PBEsol+D3(BJ) run on KSbO2 (space group C2/c) (remark: doubtful: it includes the strain energy of another functional's geometry) finished: formation energy = -1.65 eV per atom
MS-B86bl run on TiCuZnAl (space group Pmmm) (remark: doubtful: it includes the strain energy of another functional's geometry) finished: formation energy = -0.26 eV per atom
GGA-PBEsol run on Sr2Au (space group Pnnm), -1.2% biaxial strain in the (010) plane finished: volume = 39.3 Å³ per atom
PET-MAD-S 1.6 (machine-learned potential) run on Ti2V2CN3 (space group Pm) finished: volume = 9.2 Å³ per atom